First-principles data

Calculations on a free-standing (110) film of 6 cation layers cut from tetragonal (P42/nmc) Hf0.5Zr0.5O2 (indexed on a 3.6 × 3.6 × 5.2 Å cell, Hf and Zr in alternate planes, at -1.5% biaxial strain, bare) with one-shot HSE06 on r²SCAN+rVV10 orbitals and geometries (remark: not checked against measurements; it may have no barrier to the lower form; only metastable) yield a specific surface energy (mean of both faces, relative to the equally strained crystal) of 1.70 J m⁻² and an energy with respect to strain-free monoclinic bulk (P21/c) of 597.8 meV per cation.
Calculations on a free-standing (111) slab of polar orthorhombic (Pca21) ZrO2 with 5 cation layers (polar direction c, 46 Å² surface cell with 1 H⁺ attached to the negative face and 1 F⁻ to the positive face) with LDA on r²SCAN+rVV10 geometries (remark: not checked against measurements) yield a specific surface energy (mean of both faces, relative to the crystal and free HF at 0 K) of 1.03 J m⁻², an E_form from bulk monoclinic P21/c and free molecular HF at 0 K of 333.6 meV per cation, an energy of the uncleaved crystal above the bulk monoclinic phase (space group P21/c) of 40.1 meV per cation and a reaction energy relative to the bare film per pair of charges added to the surfaces, with uptake of HF (negative if favorable) of -2.891 eV.
With LDA on r²SCAN+rVV10 geometries, we obtain for a free-standing (010) film of 12 cation layers cut from monoclinic (P21/c) HfO2 (bare) (remark: not checked against measurements) a specific surface energy (mean of both faces) of 1.75 J m⁻², an energy with respect to the bulk monoclinic (P21/c) phase of 239.8 meV per cation and a magnitude of the vacuum potential step across the slab of 0.00 eV.